Relaxed structures from a DFT study of HCOOH adsorbed on Rh(211) precovered with 9.4 CO per nm²

They can include metastable forms and reference structures, such as a clean host or a free molecule. Learned potentials proposed many of the starting structures, and made any amorphous part.

A slab (C11H2O12Rh72), relaxed in rev-vdW-DF2 with the first 36 atoms held:
97
Lattice="10.4379 0 0 -2.0876 10.227 0 0 0 25" pbc="T T F"
Rh 9.394 0.852 6
Rh 7.307 2.557 6
Rh 5.219 4.261 6
Rh 3.131 5.966 6
Rh 1.044 7.67 6
Rh -1.044 9.375 6
Rh 3.479 0 6.778
Rh 1.392 1.704 6.778
Rh -0.696 3.409 6.778
Rh 7.654 5.114 6.778
Rh 5.567 6.818 6.778
Rh 3.479 8.523 6.778
Rh 5.915 0.852 7.556
Rh 3.827 2.557 7.556
Rh 1.74 4.261 7.556
Rh -0.348 5.966 7.556
Rh 8.002 7.67 7.556
Rh 5.915 9.375 7.556
Rh 0 0 8.334
Rh 8.35 1.704 8.334
Rh 6.263 3.409 8.334
Rh 4.175 5.114 8.334
Rh 2.088 6.818 8.334
Rh 0 8.523 8.334
Rh 2.436 0.852 9.112
Rh 0.348 2.557 9.112
Rh 8.698 4.261 9.112
Rh 6.611 5.966 9.112
Rh 4.523 7.67 9.112
Rh 2.436 9.375 9.112
Rh 6.959 0 9.89
Rh 4.871 1.704 9.89
Rh 2.783 3.409 9.89
Rh 0.696 5.114 9.89
Rh -1.392 6.818 9.89
Rh 6.959 8.523 9.89
Rh 9.397 0.849 10.639
Rh 7.305 2.554 10.648
Rh 5.21 4.253 10.65
Rh 3.13 5.965 10.646
Rh 1.045 7.664 10.646
Rh -1.052 9.375 10.639
Rh 9.733 3.397 11.42
Rh 7.648 5.099 11.427
Rh 5.551 6.798 11.426
Rh 3.472 8.513 11.421
Rh 1.376 10.219 11.416
Rh 1.382 1.688 11.467
Rh 5.933 0.863 12.19
Rh 3.82 2.553 12.207
Rh 1.734 4.263 12.199
Rh -0.338 5.978 12.195
Rh 7.992 7.655 12.197
Rh 5.907 9.36 12.192
Rh 8.355 1.69 12.967
Rh 4.149 5.085 12.962
Rh -0.018 8.524 12.962
Rh 8.347 10.212 12.989
Rh 6.248 3.386 13.081
Rh 2.062 6.804 13.105
Rh 8.693 4.247 13.746
Rh 2.423 9.385 13.723
Rh 2.411 0.799 13.772
Rh 0.301 2.491 13.854
Rh 6.565 5.944 13.865
Rh 4.505 7.625 13.867
Rh 7.011 0.044 14.537
Rh 0.694 5.081 14.546
Rh -1.363 6.864 14.548
Rh 4.842 1.692 14.55
Rh 2.817 3.451 14.577
Rh 7.027 8.605 14.568
C 6.966 4.15 14.887
C 2.682 7.713 14.882
C 5.351 6.564 15.371
C -0.037 2.268 15.653
O 0.305 10.147 15.811
C 5.742 0.587 15.997
O 6.878 3.818 16.023
C 2.05 4.665 16.006
C -0.581 5.704 16.003
O 2.371 7.636 16.036
C 8.369 8.047 16.001
C 6.238 9.851 15.994
C 3.974 2.728 16.067
O 5.172 6.343 16.506
O -0.187 2.165 16.791
C 0.256 10.199 17.045
O 5.547 0.302 17.115
O 2.23 4.966 17.117
O -0.792 5.433 17.12
O 8.58 8.275 17.128
O 6.433 10.129 17.109
O 4.048 2.784 17.23
H 1.373 8.687 17.273
H 1.788 0.739 17.607
O 0.854 9.334 17.822

A slab (C11H2O12Rh72), relaxed in rev-vdW-DF2 with the first 36 atoms held:
97
Lattice="10.4379 0 0 -2.0876 10.227 0 0 0 25" pbc="T T F"
Rh 9.394 0.852 6
Rh 7.307 2.557 6
Rh 5.219 4.261 6
Rh 3.131 5.966 6
Rh 1.044 7.67 6
Rh -1.044 9.375 6
Rh 3.479 0 6.778
Rh 1.392 1.704 6.778
Rh -0.696 3.409 6.778
Rh 7.654 5.114 6.778
Rh 5.567 6.818 6.778
Rh 3.479 8.523 6.778
Rh 5.915 0.852 7.556
Rh 3.827 2.557 7.556
Rh 1.74 4.261 7.556
Rh -0.348 5.966 7.556
Rh 8.002 7.67 7.556
Rh 5.915 9.375 7.556
Rh 0 0 8.334
Rh 8.35 1.704 8.334
Rh 6.263 3.409 8.334
Rh 4.175 5.114 8.334
Rh 2.088 6.818 8.334
Rh 0 8.523 8.334
Rh 2.436 0.852 9.112
Rh 0.348 2.557 9.112
Rh 8.698 4.261 9.112
Rh 6.611 5.966 9.112
Rh 4.523 7.67 9.112
Rh 2.436 9.375 9.112
Rh 6.959 0 9.89
Rh 4.871 1.704 9.89
Rh 2.783 3.409 9.89
Rh 0.696 5.114 9.89
Rh -1.392 6.818 9.89
Rh 6.959 8.523 9.89
Rh 9.399 0.855 10.646
Rh 7.312 2.558 10.641
Rh 5.219 4.255 10.635
Rh 3.129 5.965 10.643
Rh -1.052 9.373 10.644
Rh 1.039 7.667 10.652
Rh 7.652 5.104 11.424
Rh 5.555 6.802 11.42
Rh 3.468 8.512 11.418
Rh 1.382 10.216 11.413
Rh 1.38 1.687 11.461
Rh 9.736 3.395 11.451
Rh 5.933 0.85 12.173
Rh 3.794 2.565 12.224
Rh 1.735 4.264 12.201
Rh -0.334 5.933 12.247
Rh 7.995 7.666 12.189
Rh 5.907 9.364 12.194
Rh 8.345 1.696 12.97
Rh 6.247 3.402 12.967
Rh 4.169 5.08 12.967
Rh -0.021 8.514 12.97
Rh 8.345 10.218 12.988
Rh 2.06 6.788 13.091
Rh 2.433 9.355 13.725
Rh 6.558 5.955 13.771
Rh 4.503 7.621 13.85
Rh 2.408 0.778 13.852
Rh 0.332 2.519 13.857
Rh 8.616 4.212 13.852
Rh 7.007 0.034 14.529
Rh 4.906 1.698 14.511
Rh 2.917 3.448 14.575
Rh 0.653 5.147 14.57
Rh 9.025 6.878 14.556
Rh 7.015 8.618 14.573
C 2.695 7.686 14.889
C 5.364 6.484 15.289
C 7.89 3.708 15.479
C 2.406 0.138 15.589
C 0.227 2.323 15.691
C 4.369 2.982 15.87
C 6.318 9.977 15.931
C 5.758 0.599 15.994
C -0.601 5.831 16.003
O 2.404 7.559 16.038
C 8.291 8.039 16.035
O 2.028 4.69 16.253
O 5.21 6.207 16.422
O 7.525 3.419 16.533
O 0.33 10.018 16.687
O 0.201 2.244 16.841
O 8.667 0.152 16.995
O 4.655 3.305 16.978
O 5.555 0.368 17.122
O -0.721 5.578 17.146
O 8.47 8.23 17.172
C 2.142 5.225 17.384
H 1.397 5.941 17.744
H 3.768 4.348 17.835
O 3.088 4.98 18.227

A slab (C11H2O12Rh72), relaxed in rev-vdW-DF2 with the first 36 atoms held:
97
Lattice="10.4379 0 0 -2.0876 10.227 0 0 0 25" pbc="T T F"
Rh 9.394 0.852 6
Rh 7.307 2.557 6
Rh 5.219 4.261 6
Rh 3.131 5.966 6
Rh 1.044 7.67 6
Rh -1.044 9.375 6
Rh 3.479 0 6.778
Rh 1.392 1.704 6.778
Rh -0.696 3.409 6.778
Rh 7.654 5.114 6.778
Rh 5.567 6.818 6.778
Rh 3.479 8.523 6.778
Rh 5.915 0.852 7.556
Rh 3.827 2.557 7.556
Rh 1.74 4.261 7.556
Rh -0.348 5.966 7.556
Rh 8.002 7.67 7.556
Rh 5.915 9.375 7.556
Rh 0 0 8.334
Rh 8.35 1.704 8.334
Rh 6.263 3.409 8.334
Rh 4.175 5.114 8.334
Rh 2.088 6.818 8.334
Rh 0 8.523 8.334
Rh 2.436 0.852 9.112
Rh 0.348 2.557 9.112
Rh 8.698 4.261 9.112
Rh 6.611 5.966 9.112
Rh 4.523 7.67 9.112
Rh 2.436 9.375 9.112
Rh 6.959 0 9.89
Rh 4.871 1.704 9.89
Rh 2.783 3.409 9.89
Rh 0.696 5.114 9.89
Rh -1.392 6.818 9.89
Rh 6.959 8.523 9.89
Rh 9.399 0.849 10.641
Rh 7.307 2.555 10.649
Rh 5.218 4.257 10.643
Rh 3.132 5.965 10.642
Rh 1.037 7.666 10.649
Rh -1.049 9.378 10.643
Rh 9.733 3.392 11.419
Rh 7.65 5.103 11.424
Rh 5.55 6.799 11.423
Rh 3.469 8.514 11.418
Rh 1.384 10.22 11.412
Rh 1.378 1.687 11.462
Rh 5.933 0.86 12.185
Rh 3.801 2.564 12.23
Rh 1.734 4.261 12.19
Rh -0.32 5.965 12.222
Rh 7.983 7.662 12.19
Rh 5.903 9.362 12.196
Rh 8.354 1.69 12.971
Rh 4.151 5.082 12.959
Rh -0.015 8.523 12.963
Rh 8.34 10.213 12.987
Rh 6.254 3.378 13.089
Rh 2.067 6.793 13.084
Rh 8.697 4.25 13.74
Rh 2.429 9.358 13.726
Rh 0.31 2.51 13.848
Rh 2.39 0.771 13.859
Rh 6.557 5.941 13.858
Rh 4.505 7.621 13.861
Rh 7.002 0.034 14.543
Rh 4.86 1.668 14.544
Rh 0.649 5.124 14.543
Rh -1.402 6.894 14.535
Rh 2.879 3.431 14.569
Rh 7.016 8.617 14.579
C 6.983 4.145 14.884
C 2.672 7.677 14.879
C 5.314 6.509 15.343
C 2.304 0.218 15.621
C -0.06 2.356 15.653
C -0.763 5.639 15.911
C 5.728 0.551 16.007
C 4.158 2.814 15.968
O 6.921 3.828 16.026
O 2.368 7.561 16.025
C 8.329 8.021 16.029
C 6.246 9.869 15.995
O 1.951 4.697 16.244
O 5.098 6.251 16.467
O 0.194 10.159 16.737
O -0.233 2.285 16.79
O -0.958 5.298 17.02
O 5.51 0.281 17.123
O 4.303 3.03 17.126
O 6.446 10.171 17.104
O 8.52 8.195 17.167
C 2.006 5.228 17.38
H 1.275 5.981 17.691
H 3.524 4.237 17.937
O 2.884 4.933 18.281

A slab (C11H2O12Rh72), relaxed in rev-vdW-DF2 with the first 36 atoms held:
97
Lattice="10.4379 0 0 -2.0876 10.227 0 0 0 25" pbc="T T F"
Rh 9.394 0.852 6
Rh 7.307 2.557 6
Rh 5.219 4.261 6
Rh 3.131 5.966 6
Rh 1.044 7.67 6
Rh -1.044 9.375 6
Rh 3.479 0 6.778
Rh 1.392 1.704 6.778
Rh -0.696 3.409 6.778
Rh 7.654 5.114 6.778
Rh 5.567 6.818 6.778
Rh 3.479 8.523 6.778
Rh 5.915 0.852 7.556
Rh 3.827 2.557 7.556
Rh 1.74 4.261 7.556
Rh -0.348 5.966 7.556
Rh 8.002 7.67 7.556
Rh 5.915 9.375 7.556
Rh 0 0 8.334
Rh 8.35 1.704 8.334
Rh 6.263 3.409 8.334
Rh 4.175 5.114 8.334
Rh 2.088 6.818 8.334
Rh 0 8.523 8.334
Rh 2.436 0.852 9.112
Rh 0.348 2.557 9.112
Rh 8.698 4.261 9.112
Rh 6.611 5.966 9.112
Rh 4.523 7.67 9.112
Rh 2.436 9.375 9.112
Rh 6.959 0 9.89
Rh 4.871 1.704 9.89
Rh 2.783 3.409 9.89
Rh 0.696 5.114 9.89
Rh -1.392 6.818 9.89
Rh 6.959 8.523 9.89
Rh 9.39 0.846 10.644
Rh 3.121 5.954 10.648
Rh 1.037 7.665 10.633
Rh -1.044 9.37 10.625
Rh 7.298 2.545 10.654
Rh 5.211 4.252 10.654
Rh 1.391 1.682 11.421
Rh 9.731 3.399 11.409
Rh 7.646 5.098 11.42
Rh 5.555 6.798 11.41
Rh 3.463 8.505 11.404
Rh 1.382 10.222 11.427
Rh 5.928 0.86 12.201
Rh 3.819 2.567 12.213
Rh 1.742 4.276 12.207
Rh -0.353 5.965 12.192
Rh 7.989 7.662 12.189
Rh 5.928 9.377 12.193
Rh -0.008 8.532 12.967
Rh -2.076 10.192 12.968
Rh 8.349 1.656 13.073
Rh 6.236 3.377 13.051
Rh 4.139 5.106 13.079
Rh 2.071 6.86 13.089
Rh 0.377 2.519 13.715
Rh 4.519 7.691 13.731
Rh 2.427 9.382 13.7
Rh 2.369 0.806 13.78
Rh 8.691 4.211 13.841
Rh 6.581 5.946 13.833
Rh 4.822 1.672 14.544
Rh 9.032 6.851 14.515
Rh 2.774 3.369 14.603
Rh 0.701 5.125 14.611
Rh 7.007 8.583 14.577
Rh 4.845 10.171 14.571
C 9.144 2.373 14.83
C 6.911 4.182 14.896
C 4.761 6.026 14.879
C 1.646 6.888 15.037
O 2.212 0.155 15.844
C 5.499 0.35 15.936
C -0.842 5.507 15.93
O 9.092 2.076 15.993
O 6.692 3.886 16.02
O 4.487 5.851 16.02
O 1.836 7.526 16.007
C 8.376 8.051 15.981
C 4.018 2.714 16.079
C 1.694 4.172 16.117
C 5.99 9.47 16.093
H 0.243 1.402 16.732
C 1.872 0.371 17.014
O 9.285 5.203 17.014
O 3.087 10.22 17.002
O 8.657 8.284 17.092
O 4.148 2.807 17.233
O 1.623 4.135 17.28
O 6.013 9.521 17.257
O 0.852 1.064 17.442
H 0.379 10.179 17.841

A slab (C11H2O12Rh72), relaxed in rev-vdW-DF2 with the first 36 atoms held:
97
Lattice="10.4379 0 0 -2.0876 10.227 0 0 0 25" pbc="T T F"
Rh 9.394 0.852 6
Rh 7.307 2.557 6
Rh 5.219 4.261 6
Rh 3.131 5.966 6
Rh 1.044 7.67 6
Rh -1.044 9.375 6
Rh 3.479 0 6.778
Rh 1.392 1.704 6.778
Rh -0.696 3.409 6.778
Rh 7.654 5.114 6.778
Rh 5.567 6.818 6.778
Rh 3.479 8.523 6.778
Rh 5.915 0.852 7.556
Rh 3.827 2.557 7.556
Rh 1.74 4.261 7.556
Rh -0.348 5.966 7.556
Rh 8.002 7.67 7.556
Rh 5.915 9.375 7.556
Rh 0 0 8.334
Rh 8.35 1.704 8.334
Rh 6.263 3.409 8.334
Rh 4.175 5.114 8.334
Rh 2.088 6.818 8.334
Rh 0 8.523 8.334
Rh 2.436 0.852 9.112
Rh 0.348 2.557 9.112
Rh 8.698 4.261 9.112
Rh 6.611 5.966 9.112
Rh 4.523 7.67 9.112
Rh 2.436 9.375 9.112
Rh 6.959 0 9.89
Rh 4.871 1.704 9.89
Rh 2.783 3.409 9.89
Rh 0.696 5.114 9.89
Rh -1.392 6.818 9.89
Rh 6.959 8.523 9.89
Rh 9.388 0.848 10.647
Rh 7.297 2.546 10.648
Rh 5.213 4.253 10.645
Rh 3.124 5.953 10.648
Rh 1.035 7.664 10.637
Rh -1.046 9.371 10.63
Rh 1.387 1.687 11.428
Rh 9.732 3.402 11.415
Rh 7.646 5.098 11.423
Rh 5.558 6.801 11.414
Rh 3.465 8.504 11.406
Rh 1.377 10.218 11.43
Rh 5.929 0.855 12.196
Rh 3.816 2.567 12.203
Rh 1.74 4.282 12.213
Rh -0.357 5.96 12.204
Rh 7.989 7.661 12.196
Rh 5.931 9.379 12.194
Rh 6.236 3.378 12.955
Rh -0.008 8.532 12.98
Rh -2.076 10.2 12.973
Rh 8.341 1.669 13.082
Rh 4.157 5.103 13.081
Rh 2.081 6.861 13.087
Rh 0.364 2.537 13.724
Rh 4.534 7.686 13.73
Rh 2.433 9.389 13.7
Rh 2.373 0.819 13.78
Rh 8.656 4.21 13.868
Rh 6.589 5.917 13.862
Rh 4.854 1.708 14.526
Rh -1.388 6.865 14.539
Rh 2.787 3.375 14.586
Rh 0.711 5.143 14.638
Rh 7.01 8.591 14.578
Rh 4.848 10.176 14.57
C 9.111 2.413 14.851
C 4.787 6.007 14.891
C 1.72 6.889 15.034
C 7.208 4.575 15.237
O 2.253 0.206 15.851
C 5.514 0.4 15.934
O 9.082 2.083 16.006
C 4.128 2.813 16.037
O 4.474 5.862 16.026
O 1.924 7.527 16.001
C 8.398 8.119 15.97
C 1.69 4.115 16.111
C -0.644 5.716 16.054
C 5.98 9.463 16.094
O 6.939 4.225 16.32
H 0.246 1.4 16.723
O 5.185 0.066 17.006
C 1.901 0.417 17.018
O 8.684 8.387 17.073
O 4.312 2.985 17.174
O -0.883 5.513 17.176
O 1.614 4.014 17.27
O 5.994 9.502 17.259
O 0.857 1.078 17.438
H 2.505 0.021 17.85
